Simulation summary

## a free-standing (10-10) film of 5 cation layers cut from wurtzite (P63mc) GaN, bare
r²SCAN+rVV10 results
remark: not checked against measurements; the k-mesh can miss a band edge
ionisation energy I (mean of top and bottom faces): 5.91 eV
electron affinity averaged over both surfaces: 3.97 eV
theoretical Eg (counting any surface states): 1.94 eV

## free-standing Hf0.5Zr0.5O2 slab (parent phase: monoclinic P21/c, orientation: (110), cation layers: 12), layered order with Hf and Zr each on every other plane, no surface passivation
r²SCAN+rVV10 results
remark: the same calculation in HSE06 missed its lab check; the k-mesh can miss a band edge
bulk-referenced ionization potential on the side with the higher vacuum level: 6.22 eV
ionization energy (IE) from the bulk VBM to the lower of the two faces' vacuum levels: 6.11 eV

## freestanding (001)-oriented rutile TiO2 (P42/mnm) film 10 cation layers thick, both in-plane lattice parameters strained by -2%, bare faces
one-shot HSE06 on r²SCAN+rVV10 orbitals and geometries results
remark: this method missed its lab check; the k-mesh can miss a band edge
bulk-referenced ionization potential on the side with the higher vacuum level: 6.76 eV
ionization energy (IE) from the bulk VBM to the lower of the two faces' vacuum levels: 6.75 eV

## free-standing HfO2 slab (parent phase: antipolar orthorhombic Pbca, orientation: (211), cation layers: 5), indexing cell 10.0 × 5.2 × 5.0 Å, biaxial strain: +1.5%, adsorbates: none
r²SCAN+rVV10 results
remark: the same calculation in HSE06 missed its lab check; the k-mesh can miss a band edge
ionisation potential from the bulk valence band maximum averaged over the two faces: 7.45 eV

## free-standing ZrO2 slab (parent phase: monoclinic P21/c, orientation: (-101), cation layers: 8), O → 2 F substitution, 1 per 35 Å² on each side
r²SCAN+rVV10 results
remark: not checked against measurements; the k-mesh can miss a band edge
ionisation energy I (mean of top and bottom faces): 8.62 eV
electron affinity averaged over both surfaces: 4.31 eV
theoretical Eg (counting any surface states): 4.31 eV

## a free-standing (001) film of 6 cation layers cut from θ (C2/m) Al2O3, indexed on a 11.8 × 2.9 × 5.6 Å cell, 2×1 cell, with 2 × (O replaced by NH) on each face per 34 Å² cell
r²SCAN+rVV10 results
remark: not checked against measurements; sensitive to the arrangement of H; the k-mesh can miss a band edge
ionisation energy I (mean of top and bottom faces): 6.54 eV
electron affinity averaged over both surfaces: 1.76 eV
theoretical Eg (counting any surface states): 4.77 eV

## a free-standing (101) film of 10 cation layers cut from rutile (P42/mnm) SnO2, bare
one-shot HSE06 on r²SCAN+rVV10 orbitals and geometries results
remark: not checked against measurements; the k-mesh can miss a band edge
ionisation energy I (mean of top and bottom faces): 8.39 eV

## a free-standing (0001) film of 4 cation layers cut from layered hexagonal (P63/mmc) AlN, indexed on a 3.3 × 3.3 × 4.1 Å cell, bare
HSE06 on r²SCAN+rVV10 geometries results
remark: not checked against measurements; the k-mesh can miss a band edge
ionisation energy I (mean of top and bottom faces): 6.27 eV
electron affinity averaged over both surfaces: 1.50 eV
theoretical Eg (counting any surface states): 4.77 eV

## free-standing HfO2 slab (parent phase: monoclinic P21/c, orientation: (-111), cation layers: 6), bare, doped with 1 Nb for Hf and 1 N for O per 44 Å² cell, dopants in the middle layers
r²SCAN+rVV10 results
remark: not checked against measurements; the k-mesh can miss a band edge
IE (higher-E_vac face): 6.85 eV
ionization energy of the surface with the lower vacuum level: 6.79 eV
electron affinity (EA) at the higher-vacuum-level face: 3.47 eV
EEA on the low-vacuum-level side of the slab: 3.42 eV
theoretical Eg (counting any surface states): 3.37 eV

## isolated slab of 6 cation layers cut parallel to the (001) plane of β-Ga2O3 (space group C2/m), indexed on a 12.2 × 3.0 × 5.8 Å cell, 2×1 cell, with 2 × (O replaced by 2 F) on each face per 37 Å² cell
one-shot HSE06 on r²SCAN+rVV10 orbitals and geometries results
remark: this method missed its lab check; the k-mesh can miss a band edge
ionisation potential from the bulk valence band maximum averaged over the two faces: 11.11 eV

## freestanding (111) film of cubic-phase CeO2 (fluorite, space group Fm-3m) with a thickness of 5 cation layers, double-sided NH3 adsorption, 1 per side per 51 Å² cell
one-shot HSE06 on r²SCAN+rVV10 orbitals and geometries results
remark: not checked against measurements; sensitive to the arrangement of H; the k-mesh can miss a band edge
ionisation energy I (mean of top and bottom faces): 5.92 eV

## unsupported 6-cation-layer (100) slab cleaved from ferroelectric o-HfO2 (Pca21), polar axis c, 1×2 cell, bare, doped with 1 Si for Hf per 51 Å² cell, dopants in the middle layers
one-shot HSE06 on r²SCAN+rVV10 orbitals and geometries results
remark: not checked against measurements; includes the doped film's leaving its phase; the k-mesh can miss a band edge
IE (higher-E_vac face): 8.43 eV
ionization energy of the surface with the lower vacuum level: 8.34 eV
electron affinity (EA) at the higher-vacuum-level face: 2.93 eV
EEA on the low-vacuum-level side of the slab: 2.84 eV
theoretical Eg (counting any surface states): 5.50 eV